Computed values

According to r2SCAN, an O atom (bonded to 1 In and 2 Ga; 2.65 Å from the defect) at interstitial H (charge -1; as H on metal; nearest metals Ga at 1.7 Å, Zn at 1.7 Å, Ga at 3.0 Å, In at 3.3 Å and Ga at 3.4 Å) in InGaZnO<sub>4</sub> in the amorphous phase (remark: not checked against measurements; a learned potential made the glass; the structure isn't a minimum in HSE06; usually not the lowest form at this charge; without the cell's charged background, about 0.2 eV higher per unit of positive charge; with the core hole its sign may differ) has an initial-state O 1s binding-energy shift (relative to its element's mean in the defect-free film) of -0.10 eV and an initial-state O 1s binding-energy shift (relative to the same atom without the defect) of -0.20 eV.